Calculated properties

r2SCAN with spin-orbit coupling run on Hg3Al6Ge2SiAs12 (space group I222) finished: relative weight of the Rashba component in the r2SCAN conduction-band-edge spin texture = 0.00 %, fraction of the CBM spin texture along a single axis (r2SCAN) = 52 %, r²SCAN-calculated overall uniaxial share of spin polarisation at the conduction band edge = 52 %, valley splitting at the valence band maximum (r2SCAN) = 0.000 meV
r2SCAN with spin-orbit coupling run on Sr3BSbN2 (space group Pm-3m) finished: relative weight of the Rashba component in the r2SCAN conduction-band-edge spin texture = 0.00 %, valley splitting at the valence band maximum (r2SCAN) = 0.000 meV
r2SCAN with spin-orbit coupling run on orthorhombic Ba24YTh6PaS56 (space group No. 38) finished: relative weight of the Rashba component in the r2SCAN conduction-band-edge spin texture = 0.00 %, valley splitting at the valence band maximum (r2SCAN) = 0.000 meV
r2SCAN with spin-orbit coupling run on K3In2AlTe6 (space group I4/mcm) finished: relative weight of the Rashba component in the r2SCAN conduction-band-edge spin texture = 0.00 %, valley splitting at the valence band maximum (r2SCAN) = 0.000 meV
r2SCAN with spin-orbit coupling run on hexagonal W3TeSe5 (space group No. 189) finished: relative weight of the Rashba component in the r2SCAN conduction-band-edge spin texture = 0.00 %, valley splitting at the valence band maximum (r2SCAN) = 0.000 meV